First-principles data

Compound	Symmetry	Theory	r²SCAN energy gap with spin-orbit interaction [eV]	experiment
Sb2AsS2	C2/m	r2SCAN + SOC	0.34	-
CsTlMo2O8	P-3m1	r2SCAN + SOC	3.69	-
Zr3I2Br4	P3m1	r2SCAN + SOC	0.48	-
C3H5N	Pnma	r2SCAN + SOC	6.61	-
Rb2LiInAs2	Ibam	r2SCAN + SOC	1.21	-
TaO2I	Cmcm	r2SCAN + SOC	0.96	-
Al2SnO4F2	Pnma	r2SCAN + SOC	3.76	-
Ga2S3 (digallium trisulfide)	I41md	r2SCAN + SOC	3.13	Ga2S3 (Cc): band gap 3.2 eV